First-principles data

With PBEsol, we obtain for Ni5Fe (Cmmm, No. 65) an a of 3.481 Å, a lattice parameter b of 10.39 Å, a unit-cell edge length c of 3.492 Å, a crystallographic density Dx of 9.188 g/cm3, an average nearest-neighbor distance of 2.443 Å and a shortest interatomic distance d_min of 2.440 Å. Calculations on Sr substituting for Pb in tetragonal PbTiO3 (P4mm) (1 in 8) with r²SCAN yield an a of 3.893 Å, a unit-cell edge length c of 4.199 Å, a ⟨dNN⟩ (dopant site, 8-fold coordination) of 2.676 Å and a volume change per atom of -2.366 %. Calculations on a sheet of TaHfSe2Te2 (C2/m, No. 12) (2-layer-thick film) with MS-B86bl (remark: doubtful) yield a DOS within ~0.2 eV of EF of 0.487 states/eV per atom. Calculations on Cd2ZnCo6Si3 (Cmmm, No. 65) with PBEsol (remark: doubtful: it relaxed to a cell whose proportions differ from the given one's by over 8%) yield a formation energy per atom of -0.32 eV atom⁻¹. Calculations on a (100) film of Ga4Ti2La (slab thickness of about 14 Å, indexed in the ordered cell, Ga atoms nearest the surface replaced with Zn) with HISS yield a work function of 4.41 eV. Calculations on CuI2Br (P21/m) with TM yield a calculated energy gap of 0.60 eV. Calculations on a Va_La^0 center in Al4Pd2RhLa (R-3m, No. 166) (32-atom host supercell, chemical potentials taken from the elemental phases) with r²SCAN+SOC yield a formation energy of 3.59 eV. Calculations on LaRu2Si2N (I4/mmm) with optB86b-vdW yield a DOS within ~0.4 eV of EF of 0.367 states/eV per atom. With HSE06, we obtain for a neutral Zn interstitial in Ba3Pt4Zn7 (P-1) (28-atom cell) a DOS within ~0.4 eV of EF of 0.355 states/eV per atom. With AM05, we obtain for a neutral Sr-on-Pt antisite in Sr2CoPtN (P4/mmm) (30-atom cell, from the pure elements) (remark: doubtful: it includes the strain energy of another functional's geometry) a formation energy of 1.17 eV. With PBEsol, we obtain for the (101) Ag2AuS2 surface (I4/mmm, No. 139) (film thickness 7.2 Å) a DOS within ~0.2 eV of EF of 0.517 states/eV per atom. With HSE06, we obtain for a Ga_Sn center (site 1 of 2) in ordered Mg0.5Zn0.5SnAs2 (I-4, No. 82) (1 of 10 replaced) a substitutional energy of 0.30 eV. Calculations on the (010) Mo3Ti2Si3 surface (Ibam, No. 72) (film thickness 9.7 Å) with PBEsol yield a DOS within ~0.2 eV of EF of 0.765 states/eV per atom. With r²SCAN, we obtain for a neutral Cu-on-Mn antisite in MnRh4CuGa2 (P4/mmm) (32-atom cell) (remark: not the ground state) an average outward movement of the atoms coordinating the defect site of -0.016 Å and a max. displacement of host atoms of 0.016 Å. Calculations on the (111) surface of L12 Pt3Sn (Pm-3m) (4.6 Å film) with r²SCAN yield an average nearest-neighbor distance of 2.780 Å, a vertical distance between the film's topmost and bottommost nuclei of 2.605 Å and a shortest interatomic distance d_min of 2.755 Å. With PBEsol, we obtain for Re substituting for Zn in stannite Cu2ZnGeS4 (I-42m) (1 in 5) (remark: doubtful) a net spin magnetization integrated over the cell of 0.400 Bohr magnetons and a maximum atom-resolved spin moment of 0.067 Bohr magnetons. With r²SCAN+rVV10, we obtain for the (100) Rh3MnSc2 surface (Cmmm, No. 65) (film thickness 8.7 Å) a DOS within ~0.2 eV of EF of 0.493 states/eV per atom, a near-EF spin polarization of -14.30 % and a maximum atom-resolved spin moment of 4.329 Bohr magnetons. Calculations on the (110) Bi2In2CuAg surface (F222, No. 22) (film thickness 4.8 Å) with HSE06 yield a DOS within ~0.2 eV of EF of 0.203 states/eV per atom. With MS-B86bl, we obtain for Bi5Pd6AsSb2 (P1, No. 1) (middle pair) (remark: doubtful: it includes the strain energy of another functional's geometry) a pairwise interaction energy ΔE_int (positive = repulsive) of -0.122 eV. Calculations on the (110) ordered Mg0.2Zn0.8Rh surface (P4/mmm, No. 123) (film thickness 8.5 Å) with r²SCAN (remark: doubtful) yield a DOS within ~0.2 eV of EF of 0.684 states/eV per atom. Calculations on the (010) SnZrHf surface (Pnma, No. 62) (film thickness 9.6 Å) with HSE06 yield a DOS within ~0.2 eV of EF of 0.866 states/eV per atom. Calculations on a Mg_Au center in Sn4AuPd6Cu (P-3m1, No. 164) (1 of 4 replaced) with HSEsol yield a DOS within ~0.4 eV of EF of 0.242 states/eV per atom. With r²SCAN+D3(BJ)-ATM, we obtain for In2ZnGeO6 (R3, No. 146) a calculated largest spacing between adjacent energy levels near the Fermi level of 2.169 eV and a calculated highest occupied to lowest unoccupied eigenvalue gap of 2.169 eV. Calculations on Co4Mn2VTa (P4/mmm, No. 123) with r²SCAN yield a crystallographic density Dx of 9.571 g/cm3, an average nearest-neighbor distance of 2.519 Å, an average distance between Ta and its 8 nearest neighbours of 2.564 Å and an average distance between V and its 8 nearest neighbours of 2.504 Å.